DFT results

| Crystal | Space group | System | Method | Remark | Result |
|---|---|---|---|---|---|
| PtNi4CuAl4(0 1 0) slab | Amm2 | 7.6 Å film | HSE06 hybrid DFT | - | calculated band gap E_g 0.00 eV |
| La3Te4 | I-43d | Se substituting for Te, 1 in 16 | AM05 | doubtful: it includes the strain energy of another functional's geometry | substitution energy -0.63 eV |